1. the gas-phase dissociative ionization e⁻ + Y(vinyl)Cl2 → YCl2 + C2H3⁺ + 2 e⁻: r2SCAN-D4//ωB97X-D3(BJ) (remark: not checked against measurements) minimum energy thermochemically required for the reaction at 0 K 12.09 eV
2. gas-phase EI fragmentation ZnH(NH2) + e⁻ → [Zn(NH2)]⁺ + H + 2e⁻: r2SCAN-D4//ωB97X-D3(BJ) (remark: not checked against measurements) minimum energy thermochemically required for the reaction at 0 K 11.54 eV
3. gas-phase dissociative ionization e⁻ + GaH2(SiMe3) → GaH(SiMe3)⁺ + H + 2 e⁻: CCSD(T)//ωB97X-D3(BJ) (remark: not checked against measurements) minimum energy thermochemically required for the reaction at 0 K 9.22 eV
4. the gas-phase dissociative electron attachment e⁻ + RuCl2(OH) → RuCl2⁻ + OH: r2SCAN-D4//ωB97X-D3(BJ) (remark: not checked against measurements; a ground state's spin is unsure) minimum energy thermochemically required for the reaction at 0 K 0.29 eV
5. appearance of F⁺ from gaseous RhF2(NH2) under electron impact (co-products: RhF(NH2) + 2 e⁻): ωB97M-V//ωB97X-D3(BJ) (remark: not checked against measurements; a ground state's spin is unsure) minimum energy thermochemically required for the reaction at 0 K 20.85 eV
6. gas-phase dissociative electron attachment e⁻ + MoCpH(CO) → MoCp(CO)⁻ + H: PBE0-D3(BJ)//ωB97X-D3(BJ) (remark: not checked against measurements; a ground state's spin is unsure) minimum energy thermochemically required for the reaction at 0 K 1.82 eV
7. dissociative electron attachment to gas-phase GeFCl3 yielding F⁻ and GeCl3: PBE0-D3(BJ)//ωB97X-D3(BJ) (remark: not checked against measurements) minimum energy thermochemically required for the reaction at 0 K 1.68 eV
8. gas-phase ion-pair formation e⁻ + MeOCH2CH2OMe → CH3OCH2CH2⁺ (rearranged) + OCH3⁻ + e⁻, parent molecule: 1,2-dimethoxyethane: PBE0-D3(BJ)//ωB97X-D3(BJ) (remark: not checked against measurements) minimum energy thermochemically required for the reaction at 0 K 8.00 eV
9. gas-phase EI fragmentation WSF3 + e⁻ → [WF3]⁺ + S + 2e⁻: B2GP-PLYP-D3(BJ)//ωB97X-D3(BJ) (remark: not checked against measurements; a ground state's spin is unsure) minimum energy thermochemically required for the reaction at 0 K 13.55 eV
10. the gas-phase dissociative electron attachment e⁻ + HN3 → N2 + NH⁻, parent molecule: hydrazoic acid: r2SCAN-D4//ωB97X-D3(BJ) (remark: not checked against measurements) minimum energy thermochemically required for the reaction at 0 K 0.76 eV
11. the gas-phase dissociative electron attachment e⁻ + TeMe(SiH3) → TeMe + SiH3⁻: B2GP-PLYP-D3(BJ)//ωB97X-D3(BJ) (remark: not checked against measurements) minimum energy thermochemically required for the reaction at 0 K 1.35 eV
12. the gas-phase dissociative ionization e⁻ + SiHFClBr → SiHFBr + Cl⁺ + 2 e⁻: PBE0-D3(BJ)//ωB97X-D3(BJ) (remark: not checked against measurements) minimum energy thermochemically required for the reaction at 0 K 17.68 eV
13. H⁻ formation from gaseous CH3CHF by electron-induced ion-pair dissociation, leaving C2H3F⁺, parent molecule: 1-fluoroethyl radical: B2GP-PLYP-D3(BJ)//ωB97X-D3(BJ) (remark: not checked against measurements) minimum energy thermochemically required for the reaction at 0 K 11.16 eV
14. gas-phase EI fragmentation pathway ScCl2(NCO) + e⁻ → [ScCl2]⁺ + NCO + 2e⁻: r2SCAN-D4//ωB97X-D3(BJ) (remark: not checked against measurements) minimum energy thermochemically required for the reaction at 0 K 12.17 eV
15. the gas-phase ion-pair formation e⁻ + C3F6 → CF3CCF2⁺ (rearranged) + F⁻ + e⁻, parent molecule: hexafluoropropene: B2GP-PLYP-D3(BJ)//ωB97X-D3(BJ) (remark: not checked against measurements) minimum energy thermochemically required for the reaction at 0 K 9.38 eV
16. gas-phase negative ion formation via e⁻ + CH2Br → CHBr⁻ + H: B2GP-PLYP-D3(BJ)//ωB97X-D3(BJ) (remark: not checked against measurements) minimum energy thermochemically required for the reaction at 0 K 2.92 eV
17. dissociative electron attachment to gas-phase SeCl3 yielding Cl⁻ and SeCl2: PBE0-D3(BJ)//ωB97X-D3(BJ) (remark: not checked against measurements) minimum energy thermochemically required for the reaction at 0 K -2.23 eV
18. gas-phase dissociative electron attachment e⁻ + NbCl4(NHMe) → NbCl3(NHMe) + Cl⁻: ωB97M-V//ωB97X-D3(BJ) (remark: not checked against measurements) minimum energy thermochemically required for the reaction at 0 K -0.67 eV
19. the gas-phase ion-pair formation e⁻ + SiH2(C2H4) → SiH2⁻ + C2H4⁺ + e⁻: CCSD(T)//ωB97X-D3(BJ) (remark: not checked against measurements) minimum energy thermochemically required for the reaction at 0 K 11.25 eV
20. SH⁺ + B(SH) + 2e⁻ fragmentation channel of gas-phase B(SH)2 under electron impact: ωB97M-V//ωB97X-D3(BJ) (remark: not checked against measurements) minimum energy thermochemically required for the reaction at 0 K 13.73 eV
21. gas-phase negative ion formation via e⁻ + CF2BrI → CFBrI⁻ + F: r2SCAN-D4//ωB97X-D3(BJ) (remark: not checked against measurements) minimum energy thermochemically required for the reaction at 0 K 2.26 eV
22. gas-phase EI fragmentation BClBr + e⁻ → [BBr]⁺ + Cl + 2e⁻: r2SCAN-D4//ωB97X-D3(BJ) (remark: not checked against measurements) minimum energy thermochemically required for the reaction at 0 K 13.28 eV
23. gas-phase dissociative ionization e⁻ + BH(NMe2) → BH + NMe2⁺ + 2 e⁻: CCSD(T)//ωB97X-D3(BJ) (remark: not checked against measurements; a ground state's spin is unsure; the ion is taken intact, though it has a lower isomer) minimum energy thermochemically required for the reaction at 0 K 13.49 eV
24. the gas-phase dissociative electron attachment e⁻ + HfCp(OMe)3 → Hf(OMe)3 + Cp⁻: ωB97M-V//ωB97X-D3(BJ) (remark: not checked against measurements) minimum energy thermochemically required for the reaction at 0 K 2.44 eV
25. gas-phase dissociative electron attachment e⁻ + SnCl3(OPh) → SnCl2(OPh) + Cl⁻: r2SCAN-D4//ωB97X-D3(BJ) (remark: not checked against measurements) minimum energy thermochemically required for the reaction at 0 K -0.31 eV
26. appearance of H⁺ from gaseous GaH(NH3) under electron impact (co-products: Ga(NH3) + 2 e⁻): ωB97M-V//ωB97X-D3(BJ) (remark: not checked against measurements) minimum energy thermochemically required for the reaction at 0 K 16.30 eV
27. gas-phase dissociative ionization e⁻ + SiF2(NEtMe) → SiF2 + NEtMe⁺ (rearranged) + 2 e⁻: B2GP-PLYP-D3(BJ)//ωB97X-D3(BJ) (remark: not checked against measurements) minimum energy thermochemically required for the reaction at 0 K 7.25 eV
28. the gas-phase dissociative ionization e⁻ + MoO2HCl → MoO2H + Cl⁺ + 2 e⁻: CCSD(T)//ωB97X-D3(BJ) (remark: not checked against measurements; some of this molecule's thresholds have a large triples correction) minimum energy thermochemically required for the reaction at 0 K 17.41 eV
29. appearance of F⁺ from gaseous SiFBr2I under electron impact (co-products: SiBr2I + 2 e⁻): r2SCAN-D4//ωB97X-D3(BJ) (remark: not checked against measurements) minimum energy thermochemically required for the reaction at 0 K 23.66 eV
30. gas-phase dissociative electron attachment e⁻ + Sn(NMe2) → Sn + NMe2⁻: PBE0-D3(BJ)//ωB97X-D3(BJ) (remark: not checked against measurements; an atom's spin-orbit lowering may be too small) minimum energy thermochemically required for the reaction at 0 K 2.05 eV
31. dissociation of gas-phase SnCl4(OH2) on electron capture into neutral Cl and a loose fragment complex of overall formula SnCl3(OH2)⁻: B2GP-PLYP-D3(BJ)//ωB97X-D3(BJ) (remark: not checked against measurements) minimum energy thermochemically required for the reaction at 0 K -0.78 eV
32. gas-phase EI fragmentation BFCl2 + e⁻ → [BCl2]⁺ + F + 2e⁻: PBE0-D3(BJ)//ωB97X-D3(BJ) (remark: not checked against measurements) minimum energy thermochemically required for the reaction at 0 K 14.35 eV